First-principles data

BaSr (P63/mmc), La substituting for Ba, 1 of 18 replaced by HSE -> density of states within about 0.4 eV of the Fermi energy 1.283 states/eV per atom
Zr2WMoS8 (Pmm2), neutral F in an interstitial position, vs. pure elements, 24 atoms/cell by OFR2 (remark: doubtful: it includes the strain energy of another functional's geometry) -> formation enthalpy -1.4 eV